| compound | case | theory | remark | Bader charge of Zn (ground state) [e] | Bader charge of Zn (with the core hole, counting its charge) [e] |
|---|---|---|---|---|---|
| hydroxylated (0001) slab of wurtzite ZnO (bridging OH: 5.6 nm⁻²) | surface Zn atom (bonded to 4 O; 1.3 Å below the adsorbate-free surface's top heavy atom; one of 2 alike) beside intact adsorbed AlCl3, coverage 0.92 × 10¹⁴ cm⁻² | r2SCAN on r2SCAN+rVV10 geometries | the slab has an unscreened polarization field; partly dissociated, with a bond stretched by over 18%; at best metastable, as a reacted form is lower; a bond of the surface opens | 1.30 | 1.86 |